Calculated properties

## ZrNb5Mo10 [Imma, orthorhombic], middle dopant–dopant configuration
r2SCAN meta-GGA results
density of states within about 0.4 eV of the Fermi level: 0.613 states/eV per atom
interaction energy of the pair (negative for attraction): 0.003 eV

## Sr2FePbO6 [P21/c, monoclinic], neutral Fe_Pb, 40 atoms per supercell
DFT (PBEsol) results
remark: not the ground state
density of states within about 0.4 eV of the Fermi level: 0.229 states/eV per atom
spin polarisation near the Fermi level: -23.10 %
net spin moment of the cell: 17.54 μB
largest spin moment on one atom: 2.905 μB

## α-Sn, Y_Sn, substitution level 1/32
HSE06 hybrid DFT results
remark: doubtful
density of states within about 0.4 eV of the Fermi level: 0.192 states/eV per atom

## Sr3Ga2Al2 [C2/m], Zn substituting for Al, 1 in 8
r2SCAN+rVV10 results
density of states within about 0.4 eV of the Fermi level: 0.602 states/eV per atom

## Ti4CuGaN2 [P-6m2, hexagonal], neutral V_Ti (site 1 of 2), 32 atoms per supercell
r2SCAN meta-GGA results
density of states within about 0.4 eV of the Fermi level: 0.532 states/eV per atom

## alpha-Pt2Si, Bi_Pt, substitution level 1/32
HSE06 hybrid DFT results
density of states within about 0.4 eV of the Fermi level: 0.237 states/eV per atom

## Ni7RuSi12 [C222, orthorhombic]
mTASK results
density of states within about 0.4 eV of the Fermi level: 0.350 states/eV per atom

## YPd5Sn [P4/mmm]
rMS-RPBEl results
density of states within about 0.4 eV of the Fermi level: 0.237 states/eV per atom

## CoNi2CuAl4 [R-3m, rhombohedral], neutral Al_Ni, 32 atoms per supercell
DFT (PBEsol) results
density of states within about 0.4 eV of the Fermi level: 0.383 states/eV per atom

## B11 TiAu, Ni_Ti, substitution level 1/16
HSE06 hybrid DFT results
density of states within about 0.4 eV of the Fermi level: 0.442 states/eV per atom

## LaRhGa [P4/nmm, tetragonal], neutral Rh_La, 24 atoms per supercell
HSE06 hybrid DFT results
density of states within about 0.4 eV of the Fermi level: 0.506 states/eV per atom

## MnFeSi2 [P4/mmm, tetragonal]
BEEF-vdW results
density of states within about 0.4 eV of the Fermi level: 0.732 states/eV per atom

## SrNiS2O [Cmcm]
DFT-LDA results
density of states within about 0.4 eV of the Fermi level: 0.605 states/eV per atom

## Mn3Al10 [P63/mmc, hexagonal], As_Al (12-fold site), substitution level 1/20
rVV10 results
density of states within about 0.4 eV of the Fermi level: 0.600 states/eV per atom
net spin moment of the cell: 0.005 μB
largest spin moment on one atom: 0.001 μB

## TaNi3 [Pm-3n, cubic], Ti_Ta, substitution level 1/8
HSEsol results
density of states within about 0.4 eV of the Fermi level: 0.546 states/eV per atom

## Hf4CN3 [P4/mmm]
HSE06 hybrid DFT results
density of states within about 0.4 eV of the Fermi level: 0.227 states/eV per atom